First-principles data

surface reaction AlH2_ads → AlH_ads + H_ads on single-crystal W(110) / optB88-vdW//rev-vdW-DF2 (remark: this method puts whole depositions too far uphill) / ΔE_rxn (species adsorbed separately) -0.10 eV
CCHCHCO(a) → CHCHC(a) + CO(a) on the nickel (111) surface / optB88-vdW//rev-vdW-DF2 (remark: not checked against measurements) / ΔE_rxn (species adsorbed separately) -0.57 eV
a-SiO2, reaction Si-O + H2 → Si-H + H-O of one molecule with one Si-O bond, attack on Si bonded to 4 O, cleaving one typical 1.62 Å bond to O that bridges 2 Si at 139° / r²SCAN on r²SCAN+rVV10 geometries (remark: the same calculation in r2SCAN+rVV10 missed its lab check on reaction energies; a learned potential made the glass) / ΔrE relative to the infinitely separated molecule and glass, negative if exoergic 1.61 eV
Rh(211): cyclo[CH2CH2CH2CH2CH2CH2CHCH]* → cyclo[CH2CH2CH2CHCH2CH2CHCH]* + H* / optB88-vdW//rev-vdW-DF2 (remark: not checked against measurements) / ΔE_rxn (species adsorbed separately) 0.19 eV